Relaxed structures from a DFT study of the reaction Y-O-H* + SiH(NMe2)3 → Y-O-SiH(NMe2)2* + HNMe2 (next cycle's ligand exchange; following O-H* + YCp3 → O-Y(C5H5)2* + CpH and then O-Y(C5H5)2* + H2O → O-Y(C5H5)(OH)* + CpH and then O-Y(C5H5)(OH)* + H2O → O-Y(OH)2* + CpH; the grafted Y is bonded to three O and one OH of the surface) on α-cristobalite SiO2(101) with 4.9 single silanols per nm²

They can include metastable forms, forms that only their symmetry keeps from distorting, and reference structures, such as a clean host or a free molecule. Many lattices were held, and may come from another functional. Learned potentials proposed many of the starting structures, and made any amorphous part.

A slab (4 C, 29 H, 2 N, 66 O, 33 Si and 1 Y atoms), relaxed in r2SCAN+rVV10 with the first 40 atoms held:
135
Lattice="12.8567 0 0 -2.0524 12.6918 0 0 0 27.5" pbc="T T F"
H 7.08 2.814 6
H 3.353 5.987 6
H -0.375 9.16 6
H 8.755 12.333 6
H 1.73 0.184 6.474
H 10.859 3.357 6.474
H 7.132 6.53 6.474
H 3.405 9.703 6.474
O 5.86 1.102 7.332
O 2.133 4.275 7.332
O 11.262 7.448 7.332
O 7.535 10.621 7.332
Si 6.589 2.542 7.355
Si 2.862 5.715 7.355
Si -0.866 8.888 7.355
Si 8.264 12.061 7.355
Si 2.254 0.294 7.843
O 9.266 0.518 7.774
Si 11.383 3.467 7.843
O 5.539 3.691 7.774
Si 7.656 6.64 7.843
O 1.812 6.864 7.774
Si 3.929 9.813 7.843
O 10.942 10.037 7.774
O 0 2.816 7.898
O 9.129 5.989 7.898
O 5.402 9.162 7.898
O 1.675 12.335 7.898
Si 5.232 0.017 8.345
O 2.383 1.84 8.29
Si 1.505 3.19 8.345
O 11.512 5.013 8.29
Si 10.634 6.363 8.345
O 7.785 8.186 8.29
Si 6.907 9.536 8.345
O 4.058 11.358 8.29
O 7.806 2.577 8.414
O 4.078 5.75 8.414
O 0.351 8.923 8.414
O 9.48 12.096 8.414
Si 9.109 1.722 8.843
Si 5.379 4.893 8.847
O 10.408 2.679 8.866
O 6.679 5.852 8.863
Si 1.65 8.063 8.855
O 2.953 9.019 8.865
Si 10.777 11.236 8.852
O -0.775 12.191 8.866
O 5.288 0.641 9.831
O 1.539 3.792 9.848
O 10.664 7.022 9.816
O 6.866 10.188 9.832
O 8.937 1.139 10.34
O 5.205 4.292 10.331
O 1.456 7.457 10.339
O 10.541 10.656 10.341
Si 4.514 0.428 11.225
O 9.182 5.366 11.201
O 1.683 11.709 11.204
O 0.059 2.156 11.28
Si 0.892 3.551 11.307
Si 9.985 6.773 11.25
O 5.431 8.565 11.306
Si 6.231 9.968 11.301
O 3.565 1.693 11.508
O -0.112 4.782 11.624
O 8.967 7.977 11.594
O 5.229 11.179 11.714
Si 9.413 1.392 11.863
Si 5.666 4.543 11.86
Si 1.931 7.707 11.871
Si 11.066 10.838 11.863
O -0.333 10.191 12.035
O 7.143 3.929 12.135
O 3.391 7.066 12.131
O 10.854 0.741 12.173
O 9.544 2.96 12.218
O 5.8 6.117 12.184
O 2.059 9.277 12.184
Si 8.689 4.325 12.343
O -1.671 12.403 12.252
O 5.63 0.43 12.437
Si 12.416 1.091 12.398
O 11.139 6.757 12.383
Si 4.929 7.463 12.394
O 7.431 9.982 12.389
Si 1.198 10.642 12.362
O 2.012 3.524 12.477
Si -0.377 5.922 12.742
Si 8.737 9.097 12.742
O 8.302 0.681 12.806
Si 3.392 2.703 12.795
O 4.614 3.789 12.815
O 0.87 6.944 12.835
O 10.019 10.077 12.845
Si 4.991 12.361 12.785
O 8.935 4.998 13.813
O 1.407 11.284 13.795
O -0.216 1.718 13.888
O 5.126 8.034 13.899
O 3.361 1.878 14.149
H 9.861 5.001 14.104
H 0.687 1.655 14.229
O -0.745 5.219 14.172
H 6.037 8.183 14.184
O 8.387 8.372 14.162
H 8.7 7.466 14.275
O 4.646 11.91 14.303
H -0.305 4.384 14.369
H 6.732 3.218 14.616
Y 4.468 0.148 14.847
H 7.878 1.898 14.854
H 5.279 12.068 15.145
C 7.2 2.578 15.37
H 0.208 11.49 15.736
H 4.753 3.403 15.905
H 7.784 3.23 16.037
H 7.831 12.413 16.011
N 6.16 1.838 16.086
O 0.509 12.264 16.233
H 6.579 10.313 16.385
H 9.144 1.25 16.506
N 5.797 12.263 16.556
C 9.178 0.18 16.711
C 5.208 2.793 16.69
H 4.855 10.392 16.811
O 3.078 12.277 16.913
C 5.83 10.849 16.979
H 1.072 11.935 16.955
Si 6.437 0.461 17.158
H 4.407 2.26 17.212
H 5.706 3.454 17.412
H 9.563 0.037 17.729
H 6.098 10.751 18.039
H 6.686 0.9 18.558

A slab (4 C, 29 H, 2 N, 66 O, 33 Si and 1 Y atoms), relaxed in r2SCAN+rVV10 with the first 40 atoms held:
135
Lattice="12.8567 0 0 -2.0524 12.6918 0 0 0 27.5" pbc="T T F"
H 7.08 2.814 6
H 3.353 5.987 6
H -0.375 9.16 6
H 8.755 12.333 6
H 1.73 0.184 6.474
H 10.859 3.357 6.474
H 7.132 6.53 6.474
H 3.405 9.703 6.474
O 5.86 1.102 7.332
O 2.133 4.275 7.332
O 11.262 7.448 7.332
O 7.535 10.621 7.332
Si 6.589 2.542 7.355
Si 2.862 5.715 7.355
Si -0.866 8.888 7.355
Si 8.264 12.061 7.355
Si 2.254 0.294 7.843
O 9.266 0.518 7.774
Si 11.383 3.467 7.843
O 5.539 3.691 7.774
Si 7.656 6.64 7.843
O 1.812 6.864 7.774
Si 3.929 9.813 7.843
O 10.942 10.037 7.774
O 0 2.816 7.898
O 9.129 5.989 7.898
O 5.402 9.162 7.898
O 1.675 12.335 7.898
Si 5.232 0.017 8.345
O 2.383 1.84 8.29
Si 1.505 3.19 8.345
O 11.512 5.013 8.29
Si 10.634 6.363 8.345
O 7.785 8.186 8.29
Si 6.907 9.536 8.345
O 4.058 11.358 8.29
O 7.806 2.577 8.414
O 4.078 5.75 8.414
O 0.351 8.923 8.414
O 9.48 12.096 8.414
Si 9.107 1.72 8.846
Si 5.379 4.896 8.849
Si 1.645 8.064 8.848
Si 10.779 11.237 8.848
O 10.407 2.677 8.865
O 6.681 5.851 8.863
O 2.954 9.013 8.866
O -0.775 12.193 8.865
O 5.304 0.645 9.824
O 10.647 7.015 9.822
O 6.891 10.181 9.832
O 1.558 3.776 9.855
O 8.927 1.124 10.337
O 5.196 4.335 10.348
O 1.4 7.462 10.324
O 10.561 10.65 10.334
Si 4.557 0.4 11.225
O 9.236 5.329 11.239
O 1.756 11.662 11.2
O 0.072 2.133 11.27
Si 0.923 3.515 11.317
Si 10.013 6.752 11.278
O 5.474 8.522 11.286
Si 6.272 9.932 11.302
O 3.577 1.642 11.512
O -0.073 4.745 11.65
O 8.987 7.938 11.664
O 5.248 11.12 11.716
Si 1.941 7.667 11.834
Si -1.742 10.831 11.845
Si 9.415 1.341 11.861
Si 5.673 4.532 11.881
O 3.406 6.999 11.968
O -0.283 10.176 11.998
O 10.87 0.694 12.13
O 7.152 3.909 12.102
O 9.54 2.905 12.237
O 2.109 9.226 12.199
O -1.622 12.396 12.236
O 5.799 6.092 12.303
O 5.679 0.424 12.422
Si 12.424 1.06 12.375
Si 8.699 4.282 12.355
O 11.198 6.74 12.375
Si 4.91 7.438 12.355
O 7.467 9.935 12.392
Si 1.248 10.601 12.351
O 2.033 3.45 12.5
O 8.333 0.605 12.817
Si 3.425 2.641 12.806
O 4.632 3.745 12.818
Si -0.336 5.894 12.757
O 0.924 6.905 12.841
Si 8.8 9.098 12.785
O 10.071 10.09 12.835
Si 5.004 12.288 12.814
O 8.876 4.92 13.844
O 1.449 11.23 13.792
O -0.249 1.678 13.88
O 5.052 8.036 13.864
H 4.685 8.913 14.024
H 9.783 5.11 14.122
H 0.65 1.62 14.23
O 3.449 1.804 14.156
O -0.692 5.209 14.195
O 8.654 8.485 14.28
O 4.644 11.819 14.296
H -0.319 4.335 14.356
H 8.035 7.755 14.383
H 7.849 1.987 14.71
H 6.695 3.312 14.665
Y 4.587 0.066 14.814
C 7.229 2.631 15.334
H 5.588 12.075 15.43
H 0.363 11.387 15.727
H 4.747 3.321 15.939
H 7.991 12.261 15.876
H 9.297 1.175 15.953
H 7.87 3.243 15.984
N 6.247 1.846 16.085
O 0.667 12.141 16.255
C 9.347 0.2 16.433
N 5.96 12.25 16.443
H 6.769 10.3 16.485
C 5.264 2.753 16.717
O 3.249 12.243 16.943
H 5.057 10.422 16.981
C 6.039 10.89 17.044
H 1.218 11.788 16.972
Si 6.565 0.48 17.125
H 4.513 2.182 17.271
H 5.75 3.453 17.411
H 9.707 0.316 17.457
H 6.349 10.964 18.088
H 6.985 0.844 18.503

A slab (4 C, 29 H, 2 N, 66 O, 33 Si and 1 Y atoms), relaxed in r2SCAN+rVV10 with the first 40 atoms held:
135
Lattice="12.8567 0 0 -2.0524 12.6918 0 0 0 27.5" pbc="T T F"
H 7.08 2.814 6
H 3.353 5.987 6
H -0.375 9.16 6
H 8.755 12.333 6
H 1.73 0.184 6.474
H 10.859 3.357 6.474
H 7.132 6.53 6.474
H 3.405 9.703 6.474
O 5.86 1.102 7.332
O 2.133 4.275 7.332
O 11.262 7.448 7.332
O 7.535 10.621 7.332
Si 6.589 2.542 7.355
Si 2.862 5.715 7.355
Si -0.866 8.888 7.355
Si 8.264 12.061 7.355
Si 2.254 0.294 7.843
O 9.266 0.518 7.774
Si 11.383 3.467 7.843
O 5.539 3.691 7.774
Si 7.656 6.64 7.843
O 1.812 6.864 7.774
Si 3.929 9.813 7.843
O 10.942 10.037 7.774
O 0 2.816 7.898
O 9.129 5.989 7.898
O 5.402 9.162 7.898
O 1.675 12.335 7.898
Si 5.232 0.017 8.345
O 2.383 1.84 8.29
Si 1.505 3.19 8.345
O 11.512 5.013 8.29
Si 10.634 6.363 8.345
O 7.785 8.186 8.29
Si 6.907 9.536 8.345
O 4.058 11.358 8.29
O 7.806 2.577 8.414
O 4.078 5.75 8.414
O 0.351 8.923 8.414
O 9.48 12.096 8.414
Si 9.104 1.722 8.839
Si 5.381 4.893 8.845
O 10.409 2.673 8.866
O 6.679 5.854 8.863
Si 1.65 8.064 8.859
O 2.954 9.018 8.864
Si 10.776 11.238 8.854
O -0.774 12.189 8.866
O 5.297 0.639 9.828
O 10.672 7.023 9.815
O 6.88 10.187 9.831
O 1.55 3.759 9.863
O 8.869 1.136 10.32
O 5.222 4.288 10.329
O 10.534 10.675 10.348
O 1.461 7.485 10.356
Si 4.546 0.411 11.228
O 9.238 5.324 11.191
O 1.715 11.69 11.217
O 0.078 2.132 11.324
Si 0.925 3.514 11.335
Si 10.014 6.745 11.254
O 5.445 8.553 11.288
Si 6.244 9.957 11.298
O 3.59 1.671 11.52
O -0.067 4.756 11.646
O 8.976 7.927 11.616
O 5.248 11.162 11.716
Si 9.406 1.347 11.825
Si 5.703 4.54 11.851
Si 1.94 7.713 11.892
Si 11.06 10.833 11.873
O 10.847 0.659 12.004
O -0.332 10.193 12.014
O 7.179 3.926 12.125
O 3.405 7.076 12.132
O 9.573 2.91 12.206
O 5.822 6.114 12.175
Si 8.735 4.285 12.331
O 2.052 9.277 12.254
O -1.684 12.383 12.326
O 5.666 0.425 12.431
Si 12.364 1.063 12.405
O 11.173 6.735 12.379
Si 4.948 7.459 12.384
O 7.444 9.949 12.387
Si 1.187 10.646 12.377
O 2.052 3.483 12.505
Si 8.745 9.064 12.746
O 8.331 0.649 12.81
Si 3.451 2.689 12.798
O 4.657 3.786 12.811
Si -0.348 5.897 12.756
O 10.03 10.038 12.845
Si 5.017 12.321 12.822
O 0.893 6.926 12.852
O 8.99 4.952 13.803
O 1.336 11.338 13.803
O 12.431 1.694 13.896
O 5.16 8.028 13.89
H 9.92 4.969 14.083
O 3.52 1.859 14.16
O -0.728 5.188 14.179
H 6.078 8.174 14.158
O 8.386 8.356 14.176
H -0.335 4.323 14.347
H 8.728 7.464 14.31
O 4.672 11.904 14.322
H 0.202 1.235 14.509
H 6.919 3.196 14.637
H -0.36 12.359 14.72
Y 4.655 0.055 14.764
H 2.162 1.125 14.833
H 7.993 1.826 14.882
O 1.558 0.464 15.259
C 7.36 2.547 15.399
H 5.584 12.101 15.575
H 4.903 3.447 15.829
N 6.281 1.877 16.126
H 7.979 3.181 16.051
H 7.907 12.178 16.333
H 9.255 1.11 16.451
N 5.815 12.206 16.622
C 5.333 2.878 16.657
H 6.546 10.227 16.709
C 9.211 0.096 16.842
H 4.778 10.389 16.894
O 3.063 12.329 16.879
Si 6.402 0.5 17.185
H 4.51 2.385 17.186
C 5.744 10.817 17.157
H 5.828 3.571 17.351
H 9.427 0.111 17.912
H 5.863 10.836 18.242
H 6.716 0.815 18.6

A slab (4 C, 29 H, 2 N, 66 O, 33 Si and 1 Y atoms), relaxed in r2SCAN+rVV10 with the first 40 atoms held:
135
Lattice="12.8567 0 0 -2.0524 12.6918 0 0 0 27.5" pbc="T T F"
H 7.08 2.814 6
H 3.353 5.987 6
H -0.375 9.16 6
H 8.755 12.333 6
H 1.73 0.184 6.474
H 10.859 3.357 6.474
H 7.132 6.53 6.474
H 3.405 9.703 6.474
O 5.86 1.102 7.332
O 2.133 4.275 7.332
O 11.262 7.448 7.332
O 7.535 10.621 7.332
Si 6.589 2.542 7.355
Si 2.862 5.715 7.355
Si -0.866 8.888 7.355
Si 8.264 12.061 7.355
Si 2.254 0.294 7.843
O 9.266 0.518 7.774
Si 11.383 3.467 7.843
O 5.539 3.691 7.774
Si 7.656 6.64 7.843
O 1.812 6.864 7.774
Si 3.929 9.813 7.843
O 10.942 10.037 7.774
O 0 2.816 7.898
O 9.129 5.989 7.898
O 5.402 9.162 7.898
O 1.675 12.335 7.898
Si 5.232 0.017 8.345
O 2.383 1.84 8.29
Si 1.505 3.19 8.345
O 11.512 5.013 8.29
Si 10.634 6.363 8.345
O 7.785 8.186 8.29
Si 6.907 9.536 8.345
O 4.058 11.358 8.29
O 7.806 2.577 8.414
O 4.078 5.75 8.414
O 0.351 8.923 8.414
O 9.48 12.096 8.414
Si 9.106 1.722 8.843
Si 5.382 4.895 8.843
O 10.409 2.675 8.868
O 6.68 5.855 8.863
Si 1.651 8.063 8.855
O 2.953 9.02 8.865
Si 10.777 11.236 8.852
O -0.776 12.192 8.867
O 5.288 0.651 9.828
O 10.669 7.02 9.817
O 6.873 10.197 9.829
O 1.529 3.766 9.859
O 8.907 1.139 10.336
O 5.224 4.291 10.327
O 1.467 7.453 10.338
O 10.538 10.654 10.339
Si 4.523 0.43 11.227
O 9.235 5.335 11.21
O 1.683 11.716 11.187
Si 0.904 3.556 11.333
Si 10.005 6.76 11.256
O 5.442 8.564 11.288
Si 6.242 9.965 11.297
O 0.053 2.173 11.368
O 3.581 1.697 11.534
O -0.089 4.799 11.637
O 8.965 7.945 11.603
O 5.233 11.164 11.723
Si 5.705 4.556 11.847
Si 9.413 1.36 11.853
Si 1.954 7.713 11.866
Si 11.076 10.816 11.859
O -0.319 10.173 12.002
O 10.853 0.684 12.098
O 7.174 3.93 12.128
O 3.413 7.066 12.126
O 9.564 2.922 12.232
O 5.839 6.129 12.164
O 2.085 9.285 12.163
Si 8.725 4.299 12.35
Si 1.205 10.639 12.34
O -1.665 12.378 12.269
O 5.641 0.422 12.436
Si 12.399 1.05 12.417
O 11.16 6.77 12.387
Si 4.952 7.465 12.382
O 7.444 9.971 12.383
O 2.045 3.552 12.482
Si 8.743 9.079 12.741
O 8.314 0.651 12.813
Si 3.428 2.741 12.792
O 4.648 3.821 12.807
Si -0.353 5.943 12.751
O 0.896 6.961 12.842
O 10.034 10.046 12.838
Si 4.992 12.346 12.793
O 8.968 4.967 13.822
O 1.407 11.284 13.769
O 12.579 1.632 13.932
O 5.157 8.034 13.887
H 9.894 4.977 14.113
O 3.448 1.954 14.172
O -0.717 5.241 14.183
H 6.073 8.164 14.17
O 8.378 8.368 14.165
H 8.728 7.481 14.308
O 4.627 11.892 14.308
H -0.236 4.436 14.402
H 0.243 1.084 14.531
H 6.868 3.031 14.592
Y 4.432 0.089 14.861
H 7.95 1.686 14.957
H 5.234 12.001 15.168
H 2.368 1.461 15.397
C 7.284 2.423 15.403
O 2.195 0.616 15.885
H 4.877 3.411 15.894
H 7.872 3.094 16.046
N 6.193 1.776 16.13
H 7.748 12.186 16.235
H 6.363 10.14 16.409
N 5.677 12.121 16.633
H 9.1 1.043 16.73
C 5.305 2.804 16.697
H 2.191 0.797 16.83
H 4.627 10.294 16.756
O 2.944 12.267 16.903
C 7.017 12.658 16.9
C 5.615 10.69 16.991
Si 6.341 0.377 17.195
H 4.481 2.336 17.247
H 5.843 3.463 17.393
H 7.323 12.465 17.936
H 5.823 10.531 18.057
H 6.56 0.787 18.609

A slab (4 C, 29 H, 2 N, 66 O, 33 Si and 1 Y atoms), relaxed in r2SCAN+rVV10 with the first 40 atoms held:
135
Lattice="12.8567 0 0 -2.0524 12.6918 0 0 0 27.5" pbc="T T F"
H 7.08 2.814 6
H 3.353 5.987 6
H -0.375 9.16 6
H 8.755 12.333 6
H 1.73 0.184 6.474
H 10.859 3.357 6.474
H 7.132 6.53 6.474
H 3.405 9.703 6.474
O 5.86 1.102 7.332
O 2.133 4.275 7.332
O 11.262 7.448 7.332
O 7.535 10.621 7.332
Si 6.589 2.542 7.355
Si 2.862 5.715 7.355
Si -0.866 8.888 7.355
Si 8.264 12.061 7.355
Si 2.254 0.294 7.843
O 9.266 0.518 7.774
Si 11.383 3.467 7.843
O 5.539 3.691 7.774
Si 7.656 6.64 7.843
O 1.812 6.864 7.774
Si 3.929 9.813 7.843
O 10.942 10.037 7.774
O 0 2.816 7.898
O 9.129 5.989 7.898
O 5.402 9.162 7.898
O 1.675 12.335 7.898
Si 5.232 0.017 8.345
O 2.383 1.84 8.29
Si 1.505 3.19 8.345
O 11.512 5.013 8.29
Si 10.634 6.363 8.345
O 7.785 8.186 8.29
Si 6.907 9.536 8.345
O 4.058 11.358 8.29
O 7.806 2.577 8.414
O 4.078 5.75 8.414
O 0.351 8.923 8.414
O 9.48 12.096 8.414
Si 9.105 1.723 8.846
Si 5.38 4.896 8.848
O 10.41 2.673 8.868
O 6.682 5.853 8.862
Si 1.652 8.064 8.851
O 2.953 9.022 8.864
Si 10.778 11.237 8.858
O -0.775 12.193 8.865
O 5.288 0.617 9.841
O 10.664 6.986 9.834
O 6.898 10.206 9.818
O 1.514 3.78 9.85
O 8.885 1.161 10.344
O 5.2 4.331 10.342
O 1.47 7.455 10.334
O 10.562 10.675 10.358
Si 4.504 0.455 11.237
O 9.196 5.308 11.235
O 5.444 8.533 11.209
O 0.029 2.169 11.339
Si 0.869 3.559 11.313
Si 9.989 6.721 11.271
Si 6.239 9.937 11.262
O 1.623 11.765 11.266
O 3.609 1.765 11.479
O -0.136 4.797 11.613
O 8.965 7.926 11.6
O 5.2 11.122 11.66
Si 9.375 1.352 11.871
Si 5.664 4.571 11.874
Si 1.949 7.739 11.856
Si 11.049 10.839 11.898
O 10.82 0.684 12.091
O 7.121 3.913 12.122
O 3.408 7.105 12.139
O 2.065 9.312 12.148
O -0.344 10.212 12.106
O 5.828 6.142 12.224
O 9.51 2.906 12.301
O -1.719 12.396 12.335
O 5.63 0.413 12.448
Si 12.358 1.081 12.425
Si 8.663 4.283 12.377
O 11.134 6.708 12.418
Si 4.954 7.493 12.361
O 7.411 9.937 12.375
Si 1.194 10.662 12.416
O 2 3.564 12.463
Si -0.339 5.934 12.745
Si 8.72 9.054 12.739
Si 4.967 12.294 12.735
O 8.276 0.599 12.799
Si 3.388 2.761 12.771
O 4.576 3.873 12.818
O 0.888 6.98 12.825
O 9.995 10.04 12.841
O 8.867 4.992 13.836
O 5.182 8.191 13.819
O 12.549 1.645 13.939
O 1.457 11.234 13.865
O 3.368 1.912 14.1
H -0.394 2.594 14.086
O 8.343 8.324 14.149
O -0.536 5.185 14.189
H 6.091 8.16 14.154
O 4.624 11.709 14.238
H 9.702 4.815 14.285
H 8.672 7.426 14.277
H 4.776 10.769 14.402
H 6.362 1.982 14.682
Y 4.467 0.261 14.844
H 0.1 5.401 14.877
H 8.589 1.159 15.203
H 5.46 5.424 15.197
H -0.012 11.904 15.195
H 1.75 0.697 15.463
H 7.053 4.868 15.749
H 9.764 2.324 15.836
O 0.207 12.635 15.797
H 3.441 4.207 15.956
C 8.922 1.667 16.11
C 6.014 5.009 16.055
Si 6.22 2.267 16.186
N 5.438 3.754 16.492
O 5.305 1.021 16.642
N 7.841 2.426 16.695
H 9.316 0.907 16.802
C 4.032 3.859 16.819
H 5.986 5.761 16.858
H 3.646 2.888 17.132
H 3.881 4.573 17.641
H 9.031 3.843 17.704
C 8.221 3.124 17.905
H 7.368 3.675 18.307
H 8.58 2.431 18.68
